First-principles data

| crystal | symmetry | functional | inverse range of the screening [Å⁻¹] |
|---|---|---|---|
| YIn11N12 | #26 | a fit to the RPA's screening (on r²SCAN's bands) | 1.29 |
| Sr4V2O4(Se2O5)(SeO3)4 | #43 | a fit to the RPA's screening (on r²SCAN's bands) | 1.34 |
| HfOSe | #198 | a fit to the RPA's screening (on r²SCAN's bands) | 1.39 |
| Zn2Si2As3P | C2 | a fit to the RPA's screening (on r²SCAN's bands) | 1.23 |
| CuNbO3 | #161 | a fit to the RPA's screening (on r²SCAN's bands) | 1.42 |
| Tl2AgAl3Si3O12 | #143 | a fit to the RPA's screening (on r²SCAN's bands) | 1.30 |
| ZrRuTe | #216 | a fit to the RPA's screening (on r²SCAN's bands) | 1.42 |
| NdLuSc2O6 | Pmc21 | a fit to the RPA's screening (on r²SCAN's bands) | 1.45 |
| Cu2BeSiSe4 | I-42m | a fit to the RPA's screening (on r²SCAN's bands) | 1.26 |
| NaC5AsO | #160 | a fit to the RPA's screening (on r²SCAN's bands) | 1.10 |
| LaOBr | P4/nmm | a fit to the RPA's screening (on r²SCAN's bands) | 1.33 |
| GaAlF6 | #148 | a fit to the RPA's screening (on r²SCAN's bands) | 1.51 |
| ZnGa4Se5 | #164 | a fit to the RPA's screening (on r²SCAN's bands) | 1.21 |
| Hg2GeSe4 | #82 | a fit to the RPA's screening (on r²SCAN's bands) | 1.20 |
| BaSrPH | #14 | a fit to the RPA's screening (on r²SCAN's bands) | 1.18 |
| KSrTiTaO6 | #216 | a fit to the RPA's screening (on r²SCAN's bands) | 1.42 |
| thorium oxide selenide (ThOSe) | #129 | a fit to the RPA's screening (on r²SCAN's bands) | 1.38 |
| stannous metaphosphate (SnP2O6) | #148 | a fit to the RPA's screening (on r²SCAN's bands) | 1.38 |
| Al2S3 | Imm2 | a fit to the RPA's screening (on r²SCAN's bands) | 1.23 |
| K3Ta3O6(BO3)2 | #189 | a fit to the RPA's screening (on r²SCAN's bands) | 1.35 |
| Li3Mg2ZnAs3 | #119 | a fit to the RPA's screening (on r²SCAN's bands) | 1.14 |
| MgNb2O4 | #58 | a fit to the RPA's screening (on r²SCAN's bands) | 1.41 |
| zinc polonide (ZnPo) | #216 | a fit to the RPA's screening (on r²SCAN's bands) | 1.14 |
| YBi2AlO6 | R3 | a fit to the RPA's screening (on r²SCAN's bands) | 1.37 |